Within RPBE ΔSCF on r²SCAN+rVV10 geometries, a surface Rh atom (bonded to 9 Rh, and to N of the adsorbate; 0.2 Å above the adsorbate-free surface's top heavy atom) beside intact adsorbed NMe3 on clean Rh(111) surface (surface coverage 1.01 nm⁻²) (remark: its lab check passed, but had no case like this) is found to have a Rh 3d5/2 BE (vs. E_F, one-point calibration to experiment) of 307.07 eV and a Rh 3d5/2 CLS relative to the substrate component of -0.15 eV.